First-principles data

1. Si23.3La12O64.7 glass: r2SCAN+rVV10 (remark: a learned potential made the glass) amorphous limit of thermal conductivity (Cahill–Pohl) at 300 K 0.89 W m⁻¹ K⁻¹, Cahill-Pohl minimum thermal conductivity at high temperature 0.99 W m⁻¹ K⁻¹, longitudinal wave velocity 5.01 km/s, S-wave velocity 2.75 km/s
2. Sn24.3In8.4Al2.5O64.9 glass: r2SCAN+rVV10 (remark: a learned potential made the glass; this method failed its lab check; its conductivities tend to be low) Allen-Feldman thermal conductivity at 100 K 0.431 W m⁻¹ K⁻¹, Allen-Feldman thermal conductivity at 150 K 0.574 W m⁻¹ K⁻¹, Allen-Feldman thermal conductivity at 200 K 0.676 W m⁻¹ K⁻¹, Allen-Feldman thermal conductivity at 250 K 0.749 W m⁻¹ K⁻¹, Allen-Feldman thermal conductivity at 400 K 0.863 W m⁻¹ K⁻¹, Allen-Feldman thermal conductivity at 500 K 0.898 W m⁻¹ K⁻¹